Calculated properties

R-3m MoB2(10-11) on Fm-3m SrTe(100) was studied in r²SCAN+rVV10 (remark: this method failed a lab check: work of separation), where its work of separation equals 1.30 J/m².

Within r²SCAN+rVV10, an Ag(100)/CaHCl(001) stack (remark: this method failed a lab check: work of separation) is found to have a work of separation of 0.356 J/m².

a LiTl(111)/Bi₂Te₂S(0001) stack was studied in r²SCAN+rVV10 (remark: this method failed a lab check: work of separation), where its work of separation equals 0.580 J/m².

Pnma SrNbO3(100) on C2/m Pt3Si(10-1) was studied in r²SCAN+rVV10, where its work of separation equals 3.15 J/m², its shortest distance across equals 1.70 Å and its contact potential equals -1.50 eV.

Within r²SCAN+rVV10, an AgGaS₂(101)/InAs(110) stack is found to have a work of separation of 0.750 J/m², a shortest distance across of 2.46 Å and an interface dipole of 0.429 eV.

Within r²SCAN+rVV10, Pmmn CuTe(001) on Pnma MoO3(100) (remark: this method failed a lab check: work of separation) is found to have a work of separation of 0.302 J/m².

Within r²SCAN+rVV10, a LiOH(001)/SrO(100) stack is found to have a work of separation of 0.799 J/m², a shortest distance across of 1.63 Å and an interface dipole of -0.648 eV.

a hexagonal MoTe₂(0001)/BaGeF₆(112̄0) stack was studied in r²SCAN+rVV10, where its work of separation equals 0.229 J/m², its shortest distance across equals 3.12 Å and its interface dipole equals -0.0173 eV.

P2/c MgWO4(110) on P21/m HfSe3(10-1) was studied in r²SCAN+rVV10, where its work of separation equals 0.500 J/m², its shortest distance across equals 2.26 Å and its interface dipole equals -0.141 eV.

Sb(0001)/Mo₂N(101) was studied in r²SCAN+rVV10, where its work of separation equals 1.21 J/m², its work of adhesion (at most twice the metal's surface energy) equals 0.601 J/m², its contact angle equals 0 degrees and its spacing equals 2.25 Å.

Within r²SCAN+rVV10, a CoB(110)/MgO(100) stack (remark: this method failed a lab check: work of separation) is found to have a work of separation of 1.16 J/m².

Within r²SCAN+rVV10, a CoSi₂(111)/TlAgTe(001) stack (remark: this method failed a lab check: work of separation) is found to have a work of separation of 1.28 J/m².

Within r²SCAN+rVV10, an InGaO₃(0001)/MgF₂(101) stack is found to have a work of separation of 0.834 J/m², a shortest distance across of 1.91 Å and an interface dipole of -0.420 eV.

a hexagonal La(0001)/LiTaO₃(112̄0) stack was studied in r²SCAN+rVV10 (remark: this method failed a lab check: work of separation), where its work of separation equals 1.87 J/m².

a SrO(100)/Bi₂Te₂Se(0001) stack was studied in r²SCAN+rVV10, where its work of separation equals 0.331 J/m², its shortest distance across equals 3.49 Å and its interface dipole equals -0.532 eV.

a Cs₂PtC₂(101̄0)/Ta₃N₅(110) stack was studied in r²SCAN+rVV10, where its work of separation equals 0.500 J/m², its shortest distance across equals 3.20 Å and its interface dipole equals -2.32 eV.

Within r²SCAN+rVV10, a GdVO₄(100)/hexagonal MoTe₂(0001) stack is found to have a work of separation of 0.382 J/m², a shortest distance across of 3.11 Å and an interface dipole of 0.113 eV.

Within r²SCAN+rVV10, Fm-3m Mg2Si(111) on F-43m GaAs(111)B, fit 2 is found to have a work of separation of 1.18 J/m², a shortest distance across of 2.60 Å and an interface dipole of -1.73 eV.

an AlTaO₄(010)/SnO₂(110) stack was studied in r²SCAN+rVV10, where its work of separation equals 1.01 J/m², its shortest distance across equals 1.95 Å and its interface dipole equals 0.816 eV.

Within r²SCAN+rVV10, a Sb₂S₃(100)/orthorhombic BaTiO₃(010) stack is found to have a work of separation of 0.610 J/m², a shortest distance across of 2.38 Å and an interface dipole of 0.483 eV.

Within r²SCAN+rVV10, an InGaAs₂(001) [zincblende (100)]/SrCN₂(011̄2) stack is found to have a work of separation of 0.657 J/m², a shortest distance across of 2.40 Å and an interface dipole of 1.60 eV.

Within r²SCAN+rVV10, Pmc21 AlInN2(100) [wurtzite (11-20)] on I4/m CsAgO(110) is found to have a work of separation of 0.855 J/m², a shortest distance across of 2.11 Å and an interface dipole of 2.90 eV.

P63/mcm Nb5N6(0001) on P63/mmc AuSn(0001) was studied in r²SCAN+rVV10, where its work of separation equals 1.90 J/m², its shortest distance across equals 2.83 Å and its contact potential equals -0.847 eV.

a GaSb(110)/LiF(100) stack, coincidence cell 2 was studied in r²SCAN+rVV10, where its work of separation equals 0.165 J/m², its shortest distance across equals 3.25 Å and its interface dipole equals 0.132 eV.

Within r²SCAN+rVV10, Fm-3m Al(100) on P6322 CaTa4O11(10-12) (remark: this method failed a lab check: work of separation) is found to have a work of separation of 1.25 J/m².

Within r²SCAN+rVV10, a CaGe₂O₅(100)/YOF(011̄2) stack, coincidence cell 2 is found to have a work of separation of 0.952 J/m², a shortest distance across of 2.22 Å and an interface dipole of 0.359 eV.

a LiCl(100)/SrO₂(001) stack was studied in r²SCAN+rVV10, where its work of separation equals 0.703 J/m², its shortest distance across equals 2.13 Å and its interface dipole equals 0.756 eV.

Within r²SCAN+rVV10, Cu(001) on Nb2C(01−12) (anti-CdI2 structure) is found to have a work of separation of 3.29 J/m², a work of adhesion (at most twice the metal's surface energy) of 3.29 J/m², a contact angle of 51.0 degrees and a spacing of 1.74 Å.

a SnTe(110)/YPO₄(100) stack was studied in r²SCAN+rVV10, where its work of separation equals 0.686 J/m², its shortest distance across equals 2.36 Å and its interface dipole equals 0.118 eV.

a Ca₃Ti₂O₇(100)/HfGeTe₄(010) stack was studied in r²SCAN+rVV10, where its work of separation equals 0.303 J/m², its shortest distance across equals 2.67 Å and its interface dipole equals -0.939 eV.

P4/mbm Ta3B2(111) on Cmc21 Bi2GeO5(110) was studied in r²SCAN+rVV10 (remark: this method failed a lab check: work of separation), where its work of separation equals 3.34 J/m².

an Ag₃Sn(100)/CuAl₂(101) stack was studied in r²SCAN+rVV10, where its work of separation equals 1.81 J/m², its shortest distance across equals 2.54 Å and its contact potential equals -0.0874 eV.